{"formula": "Li₂CaHfF₈", "sg": "I4̄, tetragonal", "xc": "r²SCAN", "Hf quadrupolar coupling constant CQ (absolute value) [MHz]": 410, "highest nuclear quadrupole resonance frequency of hafnium [MHz]": 87.8}
{"formula": "Y₄BiAsTe₂", "sg": "P2/m, monoclinic", "xc": "r²SCAN+rVV10", "As quadrupolar coupling constant CQ (absolute value) [MHz]": 7.84, "highest nuclear quadrupole resonance frequency of arsenic [MHz]": 4.34}